Computed values

With r2SCAN, we obtain for Ta2Ti2GeSi [P4mm] (on the lattice of Ta2V2GeSi) an electrical resistivity at 300 K of 17.4 micro-ohm cm.

With PBEsol, we obtain for LaPtIrGe2 [I-4m2] an electrical resistivity at 300 K of 40.9 micro-ohm cm.

With r2SCAN, we obtain for IrRuO4 [#113] (superlattice with a 2 + 2 repeat) an electrical resistivity at 300 K of 14.8 micro-ohm cm.

With r2SCAN, we obtain for Ti4AgInN2 [P-6m2] an electrical resistivity at 300 K of 49.7 micro-ohm cm.

Calculations on VW3CN3 [Amm2] with PBEsol yield an electrical resistivity at 300 K of 17.3 micro-ohm cm.

Calculations on TiNiCuSi2 [#119] with r2SCAN yield an electrical resistivity at 300 K of 17.2 micro-ohm cm.

Calculations on Ti2CdC MAX phase with PBEsol yield an electrical resistivity at 300 K of 17.2 micro-ohm cm.

Calculations on LuNiCuZn [#160] with r2SCAN yield an electrical resistivity at 300 K of 12.3 micro-ohm cm.

With PBEsol, we obtain for IrPd [#166] an electrical resistivity at 300 K of 8.9 micro-ohm cm.

With PBEsol, we obtain for Sc2ZnSb [Amm2] an electrical resistivity at 300 K of 37.5 micro-ohm cm.

Calculations on AgAl3 [P21/m] with r2SCAN yield an electrical resistivity at 300 K of 6.7 micro-ohm cm.

Calculations on HfOsP [#189] (using the TiOsP cell parameters) with PBEsol yield an electrical resistivity at 300 K of 109.8 micro-ohm cm.

With PBEsol, we obtain for TaW2Ga [#123] an electrical resistivity at 300 K of 30.1 micro-ohm cm.

With r2SCAN, we obtain for ZrVW2 [#123] (using the NbVW2 cell parameters) an electrical resistivity at 300 K of 18.9 micro-ohm cm.

Calculations on HfNbCSn [#186] with r2SCAN yield an electrical resistivity at 300 K of 30.9 micro-ohm cm.

With r2SCAN, we obtain for HfNbGaC [#164] an electrical resistivity at 300 K of 39.8 micro-ohm cm.